First-principles data

Q: What does r2SCAN molecular dynamics give for the recoil ejection of O from the surface of Ru(0001), with a quarter layer of O in hcp hollows (2×2) (kick 25° from the outward normal at a random open azimuth to the O atom, which has 3 O-Ru bonds to the surface and is outermost, 1.01 nm² cell at 0 K, one trajectory after a recoil of 7.612 eV)?
A: The peak pull-back force F_max(O) is 4.61 eV/Å, the vertical rise Δz of O at maximum force is 0.87 Å, the exit angle relative to the surface normal as the oxygen breaks free is 61 degrees, the tangential kinetic energy of the oxygen atom as it breaks free of the surface is 1.30 eV, the slab KE as O clears the surface is 0.17 eV and the maximum displacement magnitude among slab atoms when the O recoil has just cleared the surface is 0.17 Å.

Task: estimate the DD-RSH-CAM result for Si-site Cu in hafnon (hafnium silicate) (remark: this method missed its lab check).
Answer: q_max (stable charge states) 1 e and lowest stable defect charge state -3 e

Q: What does HSE06 on r2SCAN geometries give for an O atom (bonded to 3 Ga; 3.02 Å from the defect) at an O vacancy (charge +2; the missing O was bonded to 2 In and 2 Ga; nearest metals Ga at 2.1 Å, In at 2.3 Å, Ga at 2.4 Å, In at 2.7 Å and Ga at 3.3 Å) in amorphous In-Ga-Zn oxide (In:Ga:Zn = 2:3:1) (remark: such values missed their lab check; a learned potential made the glass; the sign means little, as η is near 1)?
A: The C_Q(¹⁷O) is 4.81 MHz.

Q: What does r2SCAN meta-GGA give for an N dangling bond (backed by two Ga and one Al) near the interface of Si3N4 on the polar faces of Al0.25Ga0.75N (0.8 Å into the Al0.25Ga0.75N from interface 2, the N face, (000-1), of Al0.25Ga0.75N against Si3N4, total charge 0, reaction: N-H → bare N + H on a nearby anion) (remark: one path at one site in one model; only H's modes are counted; not checked against measurements)?
A: The zero-point vibrational energy (ZPVE) correction to the forward barrier height, with H is -0.157 eV, the zero-point correction to the forward migration or reaction barrier for ²H is -0.111 eV, the ΔZPE of the reverse barrier with hydrogen is -0.157 eV, the ΔE_ZPE,rev (D) is -0.111 eV, the ZPE(final state) − ZPE(initial state), H isotope is 0.000 eV and the ZPE correction to ΔE_rxn with D in place of H is 0.000 eV.

Q: What does HSE06-D3//r2SCAN+rVV10 give for AlEt3 adsorbed on fluorinated bixbyite In2O3(111), with 3.4 bridging F per nm² (adsorbed without dissociation, 0.56/nm²) (remark: not checked against measurements; counts from the monomer, though the vapour can be largely dimers; at best metastable, as a reacted form is lower in r2SCAN+rVV10)?
A: The electronic adsorption energy ΔE_ads, exothermic negative is -2.33 eV.

Q: What does r2SCAN meta-GGA give for an O atom (bonded to 3 In; 3.72 Å from the defect) at interstitial H (charge -1; as H on metal; nearest metals Ga at 1.5 Å, In at 2.5 Å, Ga at 2.6 Å, Ga at 3.1 Å and In at 3.4 Å) in amorphous indium-gallium oxide (2:1 In:Ga) (remark: not checked against measurements; a learned potential made the glass; usually not the lowest form at this charge; includes a lasting rearrangement of the glass; without the cell's charged background, about 0.2 eV higher per unit of positive charge; with the core hole its sign may differ)?
A: The initial-state O 1s core-level binding energy shift relative to the O average in the defect-free film is -0.47 eV and the O 1s binding energy shift in the initial-state approximation, relative to the same atom without the defect is -0.19 eV.

Q: What does ωB97M-V//ωB97X-D3(BJ) give for the reactant complex of the gas-phase ligand exchange NbCp(CO)4 + Al(CH3)3 → Nb(CH3)(CO)4 + Al(CH3)2Cp (singlet state) (remark: not checked against measurements)?
A: The relative enthalpy at 298 K (vs. separated reactants) is -25.1 kJ/mol.

Task: estimate the PBEsol on HSE06 geometries result for a pair made of a vacant Ga site and O-site F in β-gallium oxide [C2/m] (charge 0, spin 1, on the Ga site with 4 O at a mean 1.84 Å and the O site with 3 Ga at a mean 1.91 Å, about C1 symmetry, nucleus: F with 2 Ga at 1.95 to 1.97 Å, part of the defect, 7.39 Å from the atom with the most spin) (remark: in a test radical the isotropic part was over 25% off the all-electron value).
Answer: Fermi contact hyperfine constant for ¹⁹F -0.11 MHz and ¹⁹F axial hyperfine parameter (A∥ − a_iso)/2 1.10 MHz

Task: estimate the DD-PBE0 on HSE06 geometries result for Hf-site Ag in m-hafnium oxide (charge +2, spin 1/2, about C1 symmetry, nucleus: O with 3 Hf at 2.06 to 2.11 Å, 2.61 Å from the atom with the most spin).
Answer: ¹⁷O isotropic hyperfine coupling constant -12.6 MHz, ¹⁷O dipolar hyperfine coupling T (A∥ = a_iso + 2T) -16.9 MHz, ¹⁷O quadrupole coupling constant -0.93 MHz and Voronoi spin population of the atom 0.100 electrons

Q: What does rev-vdW-DF2 give for SiI3N(CH3)2* dissociating to N(CH3)2* + SiI3* on Mo/Si-terminated tetragonal MoSi2 (110) (remark: not checked against measurements)?
A: The reaction energy with each species adsorbed separately is -0.35 eV.

Q: What does r2SCAN with semicore states give for an O atom (bonded to 1 In, 1 Ga and 2 Zn at 1.90 to 2.17 Å) in non-crystalline In–Ga–Zn oxide with [In]:[Ga]:[Zn] = 1:1:4 (quenched structure 6, no defects) (remark: such values missed their lab check; a learned potential made the glass)?
A: The C_Q(¹⁷O) is 3.63 MHz.

Q: What does r2SCAN on HSE06 geometries give for Cu on Si's site in 3C-SiC [F-43m] (3C polytype, charge 0, spin 3/2, about Td symmetry, nucleus: C with 4 Si at 1.88 to 1.89 Å, 4.76 Å from the atom with the most spin, mean of 12 alike) (remark: in a test radical the isotropic part was over 25% off the all-electron value)?
A: The ¹³C isotropic hyperfine parameter a_iso is 4.73 MHz and the anisotropic ¹³C HFC A_aniso (A∥ = A_iso + 2A_aniso) is 1.44 MHz.

Q: What does r2SCAN+rVV10 give for the etch step *AlF2 + HCl(g) → *AlF2-Cl + H (on 1 O) (HCl splitting its H-Cl bond) on fluorinated α-Al2O3(0001) with surface densities of 5.1 nm⁻² terminal F and 5.1 nm⁻² bridging F (supercell cross-section 1.37 nm²) (remark: charges from the smooth valence density)?
A: The QTAIM charge of the reacting O atom in the transition state is -1.56 e, the QTAIM charge of the reacting Al atom in the transition state is 2.50 e, the QTAIM charge of the reacting Cl atom in the transition state is -0.54 e and the QTAIM charge of the reacting H atom in the transition state is 0.47 e.

Task: estimate the RPBE//rev-vdW-DF2 result for loss of a C atom from CCH2CHCCCHCHC* to the Ir(100) surface, leaving CH2CHCCCHCHC* + C*.
Answer: E_TS − E_IS, with the adsorbed reactant as initial state 1.70 eV

Task: estimate the r2SCAN+rVV10//rev-vdW-DF2 result for the SiH3N(CH3)2* → SiH2N(CH3)2* + H* step on Ni/Si-terminated NiSi(111) carrying 0.6 preadsorbed 1,4-diisopropyl-1,4-diazabutadiene (iPr-dad) ligands per nm² (1.54 nm² cell, iPr-dad: 1,4-diisopropyl-1,4-diazabutadiene) (remark: the same calculation in rev-vdW-DF2 missed its lab check on clean surfaces' barriers; the clean surface's value is doubtful; the clean surface's cell may differ in width; it binds differently on the clean surface).
Answer: ΔΔE_TS (covered − clean, each vs. gas phase) -0.15 eV

Q: What does HSE06 ΔSCF on r2SCAN+rVV10 geometries give for a surface Ti atom (bonded to 5 O, and to O of the adsorbate; 0.7 Å below the adsorbate-free surface's top heavy atom) beside intact adsorbed iPrOH on bare, unpassivated (101) surface of the anatase polymorph of TiO2 (adsorbate coverage of 0.86 per nm²) (remark: its calibration, in a metal, may not carry over; less sure for a transition metal in a compound)?
A: The Ti 2p3/2 core-level binding energy (CLBE, from the surface's pre-adsorption vacuum level, aligned to one measured peak) is 463.73 eV.